Calculated properties

rev-vdW-DF2 predicts that a single Cl atom bound to the Si-terminated tetragonal WSi$_2$(112) slab already carrying 12.1 F adatoms per nm² (1.24 nm² cell) (remark: the surface itself rearranges; the layer rearranges into a higher form than its reference, and a lower one may exist; the layer has a lower arrangement that the search missed; the search may have missed a lower arrangement of the layer; may include a further rebuilding of the surface) has a smallest bond length between Cl of the adsorbate and Si of the surface of 2.06 Å.